First-principles data

- Hf₂Se₃S, freestanding sheet: DFT-PBE CBM effective mass 0.34 m₀
- Pt3CoGeSi3 in Pm: WC near-Fermi-level density of states (DOS, window half-width ≈ 0.2 eV) 0.290 states/eV per atom
- Zr₂SnPtS₈ in C2/m, monoclinic, C2/m atomic arrangement with 67% mixed pairs: GFN1-xTB (tight binding) average volume per atom 20.3 A^3/atom
- NiSn4 in Ccce: DFT-PBEsol E_form -0.16 eV/atom
- FeCo₂Ni in C2/m, monoclinic: MACE-MPA-0 (machine-learned potential) minimum optical phonon frequency ω_min at the Γ point (imaginary modes negative) -73.80 1/cm
- K₂AgBi in Cmcm, orthorhombic, +1.5% [100] uniaxial strain, lateral dimensions fixed: DFT-PBE hole eff. mass (directional harmonic avg.) 1.274 m₀, elastic strain energy 0.750 meV per atom, uniaxial stress σ (positive in tension) 0.450 GPa
- CuTaS₃ in Pnma, orthorhombic, under biaxial strain of +0.5% in the (001) plane: DFT-r2SCAN elastic strain energy 0.444 meV per atom, average in-plane stress (σxx + σyy)/2 (tensile > 0) 0.598 GPa
- 2H-WSe₂, under biaxial strain of +1% in the (0001) plane: PBE+D3(BJ) perpendicular strain ε⊥ along the (0001) normal -0.379 %
- BiGaAl₂Sb₄ in P4̄m2, tetragonal: DFT-r2SCAN (remark: doubtful: the gap is so narrow that the bands may be inverted) CBM effective mass 0.42 m₀
- Co₂Cr₂Nb₂O₉ in Cc, monoclinic: PBE+U largest atomic spin magnetic moment 3.690 μB
- Au: DFT (LDA) S-wave velocity of the polycrystalline material 1.111 km/s, Debye temperature derived from elastic moduli 147.6 K; vs measured: transverse speed of sound 1200 m/s, or 1.2 km/s (293 K, hard drawn), Debye temperature 170 K (3-layer polytype, calorimetric, Debye curve fitted where Cm = half of 3R)
- Ga2B2N3P in Amm2: DFT-PBEsol hole eff. mass (directional harmonic avg.) 0.506 m₀
- Cd₆S₂Se₃Te in P3m1, trigonal: DFT (LDA) minimum optical phonon frequency ω_min at the Γ point (imaginary modes negative) 20.28 1/cm
- SnGe₉ in R3m, rhombohedral: MACE-MPA-0 (machine-learned potential) E_form 0.02 eV/atom
- YNbO₄ in P4̄m2, tetragonal: GW (G₀W₀@PBE) calculated bandgap energy 2.87 eV; vs measured: YNbO4 (C2/c): optical gap 4.4 eV (luminescence excitation spectrum)
- HfSiSe in P4/nmm, tetragonal, (001) in-plane biaxial strain of +2%, no out-of-plane cell relaxation: DFT-r2SCAN (remark: without LO-TO splitting) highest-frequency Γ mode without LO–TO splitting 329 1/cm